First-principles data

r2SCAN meta-GGA gives In1 Np1 O6 Rb2 (space group Fm-3m) a principal EFG component V_zz at the Rb site of 0.00 ×10²¹ V/m², a principal EFG component V_zz at the In site of 0.00 ×10²¹ V/m², a principal EFG component V_zz at the Np site of 0.00 ×10²¹ V/m², a principal EFG component V_zz at the O site of 6.94 ×10²¹ V/m², an oxygen electric field gradient (EFG) asymmetry parameter of 0.00 and a magnitude of e²qQ/h at the O site of 4.30 MHz.

r2SCAN meta-GGA predicts that PdInGa3 (space group P21/m) has a principal EFG component V_zz at the Pd site of -3.96 ×10²¹ V/m², a palladium electric field gradient (EFG) asymmetry parameter of 0.38, a magnitude of e²qQ/h at the Pd site of 63.1 MHz, a highest zero-field quadrupole resonance frequency of the Pd nuclei of 18.4 MHz, a principal EFG component V_zz at the In site of 10.1 ×10²¹ V/m² and an indium electric field gradient (EFG) asymmetry parameter of 0.77.